Simulation summary

DFT (LDA) gives tetragonal (P42/nmc) HfO2 with Ti on 6.25% of the cation sites (clamped to the polar phase's (111) plane at -2% biaxial strain, in its own lowest orientation, one quasi-random Hf30Ti2O64 cell) (remark: not checked against measurements; the tetragonal cell is distorted, and is tetragonal only on average) an ε∞ (mean) of 5.15.
DFT-PBEsol predicts that tetragonal (P42/nmc) Hf0.5Zr0.5O2 with Al on 6.25% of the cation sites and compensating vacancies on 1.56% of the O sites (clamped to the polar phase's (111) plane at 0% biaxial strain, in its own lowest orientation, one quasi-random Hf15Zr15Al2O63 cell) (remark: not checked against measurements; the tetragonal cell is distorted, and is tetragonal only on average) has an ε∞ (mean) of 5.21.
DFT (LDA) gives tetragonal (P42/nmc) HfO2 with Y on 6.25% of the cation sites, compensating vacancies on 1.56% of the O sites and uncompensated vacancies on 1.56% of the O sites (stress-free, one quasi-random Hf30Y2O62 cell) (remark: not checked against measurements; the atoms moved further after the cell was relaxed, which leaves some stress) an ε∞ (mean) of 5.37.
DFT-HSE06 predicts that Hf₀.₅Zr₀.₅O₂:Be (Pca2₁, 9.38% cation-site substitution, 4.69% of O sites vacant for charge balance) (stress-free, Zr₁₅Hf₁₄Be₃O₆₁ SQS supercell, one configuration) (remark: not checked against measurements) has an ε∞ (mean) of 4.34.
DFT (LDA) gives tetragonal (P42/nmc) ZrO2 with Nd on 12.5% of the cation sites and compensating vacancies on 3.12% of the O sites (stress-free, one quasi-random Zr28Nd4O62 cell) (remark: not checked against measurements) an ε∞ (mean) of 5.45.
DFT-r2SCAN predicts that P21/c ZrO₂ with 3.12% of the cations replaced by Lu and 3.12% by Nb (stress-free, Zr₃₀LuNbO₆₄ SQS supercell, one configuration) (remark: not checked against measurements) has an ε∞ (mean) of 4.88.
DFT-r2SCAN gives tetragonal (P42/nmc) ZrO2 with Ti on 6.25% of the cation sites (clamped to the polar phase's (111) plane at -3% biaxial strain, in its own lowest orientation, one quasi-random Zr30Ti2O64 cell) (remark: not checked against measurements; the tetragonal cell is distorted, and is tetragonal only on average) an ε∞ (mean) of 4.98.
DFT (LDA) gives P21/c HfO₂ with 12.5% of the cations replaced by Ga and 12.5% by Ta (stress-free, Hf₂₄Ga₄Ta₄O₆₄ SQS supercell, one configuration) (remark: not checked against measurements) an ε∞ (mean) of 5.10.
DFT-r2SCAN gives Y-doped tetragonal (P42/nmc) ZrO₂ with Y on 6.25% of cation sites and compensating vacancies on 1.56% of O sites (polar-phase (111) in-plane lattice, ε∥ = -3%, this phase in its lowest-energy epitaxial orientation, single quasirandom Zr₃₀Y₂O₆₃ supercell) (remark: not checked against measurements; the tetragonal cell is distorted, and is tetragonal only on average) an ε∞ (mean) of 4.84.
DFT (LDA) predicts that tetragonal (P42/nmc) HfO2 with Ce on 6.25% of the cation sites (clamped to the polar phase's (111) plane at -2% biaxial strain, in its own lowest orientation, one quasi-random Hf30Ce2O64 cell) (remark: not checked against measurements; the tetragonal cell is distorted, and is tetragonal only on average) has an ε∞ (mean) of 5.21.
DFT-PBEsol predicts that Al- and Ta-codoped o-HfO₂ (Pca2₁), Al at 3.12% and Ta at 3.12% of the cation sublattice (stress-free, Hf₃₀AlTaO₆₄ SQS supercell, one configuration) (remark: not checked against measurements) has an ε∞ (mean) of 5.14.
DFT (LDA) gives cerium-doped ZrO₂, monoclinic P21/c polymorph, 9.38% cation-site doping (stress-free, Zr₂₉Ce₃O₆₄ SQS supercell, one configuration) (remark: not checked against measurements) an ε∞ (mean) of 5.50.
DFT (LDA) predicts that cerium-doped Hf₀.₅Zr₀.₅O₂ in the polar Pca2_1 phase, Ce on 6.25% of cation sites (stress-free, Hf₁₅Zr₁₅Ce₂O₆₄ SQS supercell, one configuration) (remark: not checked against measurements) has an ε∞ (mean) of 5.50.
r2SCAN+rVV10 gives tetragonal Hf₀.₅Zr₀.₅O₂ in P42/nmc with Ge at 6.25% of the cation sites and uncompensated O vacancies at 3.12% of the O sites (stress-free, Hf₁₅Zr₁₅Ge₂O₆₂ SQS supercell, one configuration) (remark: not checked against measurements; the cell is held, and may deform if free) an ε∞ (mean) of 5.02.
r2SCAN+rVV10 gives polar orthorhombic (Pca21) Hf0.5Zr0.5O2 with Sc on 6.25% of the cation sites and F on 3.12% of the anion sites (stress-free, one quasi-random Hf15Zr15Sc2O62F2 cell) (remark: not checked against measurements) an ε∞ (mean) of 4.82.
DFT (LDA) predicts that bismuth-doped HfO₂, monoclinic P21/c polymorph, 6.25% cation-site substitution, 1.56% of O sites vacant as compensation (stress-free, Hf₃₀Bi₂O₆₃ SQS supercell, one configuration) (remark: not checked against measurements) has an ε∞ (mean) of 5.12.